DFT results

amorphous InGaZnO4, O atom (bonded to 1 In, 2 Ga and 1 Zn at 1.92 to 2.08 Å), defect-free, quenched sample 6 by HSE06 on r²SCAN geometries (remark: such values missed their lab check; a learned potential made the glass) → quadrupole coupling C_Q of ¹⁷O 1.07 MHz
a-InZnO (In:Zn = 1:5), O atom (bonded to 4 Zn at 1.92 to 2.09 Å), no defects, quench #1 by r²SCAN (remark: such values missed their lab check; a learned potential made the glass; the sign means little, as η is near 1) → quadrupole coupling C_Q of ¹⁷O 1.57 MHz, field-gradient asymmetry η 0.90
amorphous In-Ga-Zn-O (In:Ga:Zn = 1:1:2), O atom (of a hydroxyl; neighbours Ga at 1.87 Å (which has 4 O), Zn at 1.93 Å (4 O); H at 1.012 Å; 1.01 Å from the defect) at interstitial H (charge +1; as a hydroxyl; nearest metals Zn at 2.3 Å, Ga at 2.4 Å, Ga at 2.7 Å, Zn at 2.9 Å and Zn at 3.1 Å) by LAK on r²SCAN geometries (remark: such values missed their lab check; a learned potential made the glass; includes a lasting rearrangement of the glass; the sign means little, as η is near 1) → quadrupole coupling C_Q of ¹⁷O 4.71 MHz, field-gradient asymmetry η 0.91
amorphous In-Ga-Zn-O (In:Ga:Zn = 3:1:1), O atom (bonded to 3 In and 1 Zn; 3.87 Å from the defect) at an O vacancy holding two H (charge +2; as one H on metal and a hydroxyl; the missing O was bonded to 1 In and 3 Zn; nearest metals In at 2.0 Å, Zn at 2.1 Å, Zn at 2.3 Å, Zn at 2.8 Å and Zn at 3.1 Å) by HSE06 on r²SCAN geometries (remark: such values missed their lab check; a learned potential made the glass) → quadrupole coupling C_Q of ¹⁷O -3.02 MHz
amorphous In-Ga-Zn-O (In:Ga:Zn = 5:1:3), O atom (bonded to 3 In and 1 Zn; 3.20 Å from the defect) at an O vacancy holding two H (charge +2; as one H on metal and a hydroxyl; the missing O was bonded to 2 In and 1 Zn; nearest metals In at 2.0 Å, In at 2.1 Å, Zn at 2.3 Å, In at 3.2 Å and Zn at 3.3 Å) by r²SCAN (remark: such values missed their lab check; a learned potential made the glass) → quadrupole coupling C_Q of ¹⁷O 3.28 MHz, field-gradient asymmetry η 0.81
amorphous In-Ga-Zn-O (In:Ga:Zn = 1:3:2), O atom (bonded to 3 Ga; 3.78 Å from the defect) at interstitial H (charge +1; as a hydroxyl; nearest metals Zn at 2.5 Å, In at 2.7 Å, Zn at 2.8 Å, Ga at 3.0 Å and Zn at 3.0 Å) by r²SCAN (remark: such values missed their lab check; a learned potential made the glass) → quadrupole coupling C_Q of ¹⁷O 5.11 MHz, field-gradient asymmetry η 0.25
amorphous form of Ga$_2$O$_3$, O atom (bonded to 3 Ga; 3.21 Å from the defect) at interstitial H (charge +1; as a hydroxyl; nearest metals Ga at 2.3 Å, Ga at 2.4 Å, Ga at 2.5 Å, Ga at 2.7 Å and Ga at 3.1 Å) by r²SCAN (remark: such values missed their lab check; a learned potential made the glass) → quadrupole coupling C_Q of ¹⁷O 5.73 MHz, field-gradient asymmetry η 0.23
amorphous In-Ga-Zn-O (In:Ga:Zn = 4:1:1), O atom (bonded to 2 In, 1 Ga and 1 Zn; 2.79 Å from the defect) at an O vacancy (charge 0; the missing O was bonded to 3 In and 1 Ga; nearest metals Ga at 1.5 Å, In at 1.8 Å, In at 2.3 Å, In at 2.8 Å and In at 3.8 Å) by LAK on r²SCAN geometries (remark: such values missed their lab check; a learned potential made the glass; the sign means little, as η is near 1) → quadrupole coupling C_Q of ¹⁷O 2.08 MHz